DFT results

mBEEF run on Hf2 N4 Nb1 V1 in P-1, P-1 configuration, 80% heteroatomic pairs (remark: doubtful: it includes the strain energy of another functional's geometry) finished: formation energy = -1.5 eV per atom
DFT-HSE06 run on Au5 Bi1 in P2/m (remark: doubtful: it relaxed to a cell whose proportions differ from the given one's by over 8%) finished: formation energy = 0.1 eV per atom
DFT-PBEsol run on La4In2O in I4/mmm finished: formation energy = -1.1 eV per atom
optB88-vdW run on Co4 Cr1 Ga3 in P4/mmm (remark: doubtful: it includes the strain energy of another functional's geometry) finished: formation energy = -0.2 eV per atom
DFT-HSE06 run on MoRh4Cu in I422 (remark: doubtful: it includes the strain energy of another functional's geometry) finished: formation energy = 0.2 eV per atom
SevenNet-0 (machine-learned potential) run on Au1 Cu1 Hg1 Sn1 Te4 in I-4 finished: formation energy = -0.2 eV per atom
WC run on AlSb (aluminium antimonide) in Cmcm finished: formation energy = 0.0 eV per atom; vs measured: AlSb (F-43m): formation enthalpy = -50.2 kJ/mol
DFT-PBEsol run on Mo3Ru3Ga2 in R3m finished: formation energy = -0.1 eV per atom
DFT-PBEsol run on NiCo2Ge2 in Pmma finished: formation energy = -0.3 eV per atom
DFT-PBEsol run on Mg3Cd2ZnO6 in P3m1 finished: formation energy = -1.9 eV per atom
PET-OMat-S (machine-learned potential) run on Co2 Sb1 Zr1 in P63/mmc finished: formation energy = -0.4 eV per atom
DFT-r2SCAN run on Al2 Mo1 Rh1 Ru2 in P4mm finished: formation energy = -0.6 eV per atom